1. clean GaAs(110), Zr atom (bonded to 4 N, and to As of the surface) of intact adsorbed Zr(NMe2)4, coverage 0.74 per nm²: r2SCAN ΔSCF on r2SCAN+rVV10 geometries (remark: its lab check passed, but had no case like this; its calibration, in a metal, may not carry over; less sure, as electrons probably drifted into a level that the hole pulls down; less sure for a transition metal in a compound) core-level Zr 3d5/2 binding energy (from the vacuum level of the adsorbate-free surface, calibrated to one measured line) 185.92 eV
2. H2O2-mediated oxidation of the Si–Si bond of SiF3-Si(SiH3)2GeH3 (a molecular model of SiGe) in water, 3 further explicit waters, etchant at 1 mol/L, multistep oxidation: r2SCAN-D4/SMD//B3LYP-D4 (remark: this method missed its lab check) Gibbs energy of the reactant complex relative to the separated reactants (25 °C) 25.6 kJ/mol, Gibbs energy of the first transition state relative to the separated reactants (Si-O forms and H transfer, 25 °C) 20.6 kJ/mol, Gibbs energy of the intermediate relative to the separated reactants (adduct, 25 °C) 15.4 kJ/mol, Gibbs energy of the second transition state relative to the separated reactants (Si-O forms, Si-Si breaks, O-O breaks and H transfer, 25 °C) 8.2 kJ/mol, Gibbs energy of the product complex relative to the separated reactants (25 °C) -489.1 kJ/mol
3. Mo3Si(110) surface reaction SiH2I2* → SiH2I* + I* (Si-terminated slab, 8.9 at./nm² of preadsorbed Si), 1.35 nm² cell: RPBE//rev-vdW-DF2 (remark: DFT didn't follow the whole path) reverse activation barrier from the separately adsorbed products 1.44 eV, energy of the transition state relative to the gas-phase reactant 0.87 eV
4. wurtzite GaN [P63mc], B on Ga's site next to interstitial N, charge -1, Cs symmetry, local vibrational mode: the highest of 10, shared by the defect's N and B: RPBE at r2SCAN's lattice harmonic wavenumber 1228 cm-1
5. inward migration of atomic hydrogen at the (10-11) surface of ruthenium, the most weakly bound atom of an adsorbed layer of 15.1 H atoms/nm² (10 per cell), with the others left on the surface, from its most stable site on the surface to that up to 2.15 Å deep: r2SCAN+rVV10 on rescaled rev-vdW-DF2 geometries (remark: not checked against measurements; the saddle leads to a state with another adatom moved) overall barrier (without zero-point energy) 1.34 eV
6. bare InP(110), band of the In-Cl stretch of Cl bonded to In (one mode per cell) at the reacting site after the step MoO2Cl2 → MoO2Cl* + Cl*, 1.5 nm² cell: rev-vdW-DF2 (remark: the product may have lower forms) mean length of the stretching bonds 2.398 Å
7. Ag adatom at a close-packed Ni(100) step: transition-state theory on RPBE (remark: the same calculation in r2SCAN+rVV10 missed its lab check on barriers) rate per path of hopping on the terrace (25 °C) 9.1e+06 s⁻¹, rate per path of hopping on the terrace (100 °C) 1.1e+08 s⁻¹, rate per path of hopping on the terrace (250 °C) 1.8e+09 s⁻¹, rate per path of hopping on the terrace (400 °C) 8.4e+09 s⁻¹
8. indium zinc oxide (amorphous, 1 In per 5 Zn), O atom (neighbours Zn at 1.99 Å (which has 4 O), Zn at 2.02 Å (4 O), Zn at 2.05 Å (4 O), Zn at 2.20 Å (4 O)), defect-free, quenched sample 5, 1 eV broadening, energy scale calibrated to ZnO's measured peak: r2SCAN with half a core hole (remark: not checked against measurements; a learned potential made the glass) peak cross-section of the O K-edge absorption (1st of 3 peaks) 1.04 Mb, peak cross-section of the O K-edge absorption (2nd of 3 peaks) 1.34 Mb, peak cross-section of the O K-edge absorption (3rd of 3 peaks) 0.60 Mb
9. tetragonal SnO2 (P42/mnm) with 3.12% of the O atoms replaced by I (1.7×10²¹ cm⁻³), periodic array of neutral dopants, at the undoped r2SCAN lattice, site symmetry m, no spin-orbit coupling: r2SCAN (remark: the same calculation in HSE06 missed its lab check; the host is distorted throughout the cell; another form is close in energy, and other methods may prefer it) optical effective mass along c (undoped host with as many electrons in rigid bands) 0.399 m_e, optical effective mass perpendicular to c (undoped host with as many electrons in rigid bands) 0.489 m_e
10. Be and Hf co-doped wurtzite AlN (25% and 25% of cation sites, respectively), stress-free, one quasi-random Al24Be12Hf12N48 cell, uniform polarization reversal through the layered hexagonal structure: HSE06 on r2SCAN+rVV10 geometries computed band gap (at the transition state) 1.63 eV
11. amorphous Al2O3 with one added Mn atom, charge +1, mean over cells' lowest sites: r2SCAN (remark: a learned potential made the glass; charge or spin leaves the guest in some cells) Bader charge of Mn 1.03 e, net spin moment 4.5 μB
12. monoclinic hafnium(IV) oxide, C–Zr defect pair (C(O)–Zr(Hf)), charge +1, spin 1/2, on the O site with 3 Hf at a mean 2.08 Å, about C1 symmetry, nucleus: Hf with 6 O at 2.07 to 2.25 Å and 1 C at 2.21 Å, 2.21 Å from the atom with the most spin: r2SCAN on HSE06 geometries net spin on the atom (in its Voronoi cell) 0.014 electrons